First-principles data

6H-perovskite Ba3CaSb2O9(010) surface, top layer Ba2O2 (out of Ba2Sb2O2), then 2 O, 2 Sb (out of Ba2Sb2O2) and 4 O | r2SCAN | surface energy: 1.16 J/m²
CoIn3(100) surface [P4_2/mnm, tetragonal], top layer half a layer of In, then CoIn2 | r2SCAN | surface energy: 0.93 J/m²